TiZrSr2O6 (P4/mbm)
functional: DFT (PBEsol)
energy relative to the I4/m ordering: 1.929 meV per atom

TiHfSr2O6 (P4/mcc)
functional: DFT (PBEsol)
energy relative to the I4/m ordering: 10.62 meV per atom

Sr2ZrSnO6 (P4/mcc)
functional: DFT-LDA
remark: doubtful: it includes the strain energy of another functional's geometry
energy relative to the I4/m ordering: 8.016 meV per atom

Sr2MgWO6 (P4/mbm)
functional: r2SCAN meta-GGA
energy relative to the I4/m ordering: 198.4 meV per atom

ZrHfSr2O6 (P4/mbm)
functional: r2SCAN+rVV10
remark: doubtful: it includes the strain energy of another functional's geometry
energy relative to the I4/m ordering: 0.099 meV per atom

SnTiSr2O6 (P4/mbm)
functional: revPBE
remark: doubtful: it includes the strain energy of another functional's geometry
energy relative to the I4/m ordering: -1.812 meV per atom